Simulation summary

MgBeS2 (I-42d, No. 122), temperature: 300 by r2SCAN+rVV10 -> κph ∥ c (300 K, BTE, r2SCAN) 21.27 W/(m K)
MgBeSi2As4 (I-4), temperature: 300 by r2SCAN -> κph ∥ c (300 K, BTE, r2SCAN) 29.47 W/(m K)
CsInAs4 (C2, No. 5), temperature: 300 by r2SCAN+rVV10 -> κph ∥ c (300 K, BTE, r2SCAN) 0.63 W/(m K)
BeGe2Si3As2 (P-4m2, No. 115), temperature: 300 by r2SCAN -> κph ∥ c (300 K, BTE, r2SCAN) 70.45 W/(m K), κL(isotopically pure)/κL(natural) − 1 (r2SCAN, 300 K) 21.8 %
vanadyl arsenate (VO(AsO4)) (C2, No. 5), temperature: 300 by r2SCAN -> κph ∥ c (300 K, BTE, r2SCAN) 6.87 W/(m K)
Cs2AgNbTe4 (Fddd, No. 70), temperature: 300 by r2SCAN+rVV10 -> κph ∥ c (300 K, BTE, r2SCAN) 0.26 W/(m K)
β-trizinc bis(orthophosphate), temperature: 300 by r2SCAN -> κph ∥ c (300 K, BTE, r2SCAN) 1.60 W/(m K)
cadmium(II) chloride (CdCl2) (R-3m, No. 166), temperature: 300 by r2SCAN+rVV10 -> κph ∥ c (300 K, BTE, r2SCAN) 0.94 W/(m K)
ZnBeO2 (I-42d, No. 122), temperature: 300 by r2SCAN -> κph ∥ c (300 K, BTE, r2SCAN) 23.45 W/(m K)
WFeSi (F-43m), temperature: 300 by r2SCAN+rVV10 -> κph ∥ c (300 K, BTE, r2SCAN) 40.68 W/(m K)
TlTaS3 (Pnma, No. 62), temperature: 300 by r2SCAN+rVV10 -> κph ∥ c (300 K, BTE, r2SCAN) 0.55 W/(m K)
NaLuMg6S8 (R-3m, No. 166), temperature: 300 by r2SCAN -> κph ∥ c (300 K, BTE, r2SCAN) 2.14 W/(m K)